Simulation summary

BiNi₆V (P4/mmm), -1% biaxial strain in the (001) plane; SevenNet-0 (machine-learned potential); lowest optical phonon at the zone centre (negative if imaginary) 65.03 cm⁻¹
Hf2ZrSe4Te2 (P3m1), at 2 GPa; r2SCAN+rVV10; lowest optical phonon at the zone centre (negative if imaginary) 23.30 cm⁻¹